Calculated properties

[r2SCAN+rVV10] HgCd3Se4 in Pmn21: shear modulus = 14 GPa, Young's modulus = 37 GPa
[r2SCAN meta-GGA] Ba5Pd4S in P-4m2: bulk modulus = 34 GPa
[Boltzmann equation in r2SCAN] gadolinium sesquioxide (Gd2O3) in Ia-3: share of the lattice thermal conductivity that is tunnelling between modes at 300 K by the Boltzmann equation in r2SCAN = 8.00 %, mean width of the phonons, as a share of their frequency, at 300 K by the Boltzmann equation in r2SCAN = 1.50 %
[r2SCAN meta-GGA] LiGaGeO4 in P4122: shear modulus = 93 GPa, Young's modulus = 237 GPa
[r2SCAN meta-GGA] Ta3NbMo2C2N4 in Amm2: density = 11.78 g/cm³, energy above competing phases = 30 meV/atom, cohesive energy = 7.26 eV/atom, states at Fermi level = 0.13 per eV per atom
[spin-polarised G0W0 from r2SCAN] dititanium trioxide (Ti2O3) in Pbcn, start: r²SCAN: margin from the conduction edge up to the lowest empty d level by G0W0 from r2SCAN = 0.00 eV
[G0W0 from r2SCAN] Mg2BeSi3P6 in I-42d: calculated least direct gap by G0W0 with spin-orbit coupling = 2.26 eV, calculated excess of the least direct gap over the band gap by G0W0 with spin-orbit coupling = 0.00 eV
[r2SCAN+rVV10] TlNbI3Br2Cl in P1, (101) surface (remark: may be polar): surface energy = 0.20 J/m²